First-principles data

- monoclinic HfO2 (P21/c), Ca on Hf's site next to W on Hf's site, charge +1, spin 1/2, about C1 symmetry, nucleus: O with 3 Hf at 2.04 to 2.19 Å, 2.8 Å from the atom with the most spin: HSE06 (remark: this charge is never the stable one) principal ¹⁷O hyperfine value (smallest in size) -0.61 MHz, principal ¹⁷O hyperfine value (middle in size) -1.01 MHz, principal ¹⁷O hyperfine value (largest in size) -21.2 MHz, core-polarization part of the isotropic ¹⁷O hyperfine coupling 5.63 MHz